{"formula": "Mg2SiO4", "sg": "I41/amd", "case": "Nb substituting for Mg, 1 in 8", "xc": "DFT-PBEsol", "substitution energy [eV]": 4.44}
{"formula": "BeCdZn2S4", "sg": "No. 8", "case": "P_S center (site 1 of 8), 1 in 16", "xc": "DFT-PBEsol", "remark": "doubtful", "theoretical widest gap near the Fermi level [eV]": 1.489}
{"formula": "RuN2", "sg": "Pnnm", "case": "Cu substituting for Ru, 1 in 8", "xc": "DFT (LDA)", "remark": "doubtful: it includes the strain energy of another functional's geometry", "substitution energy [eV]": 1.32}
{"formula": "MnPd5S", "sg": "No. 123", "case": "Mg_Mn center, 1 in 4", "xc": "SevenNet-0 (machine-learned potential)", "substitution energy [eV]": -1.35}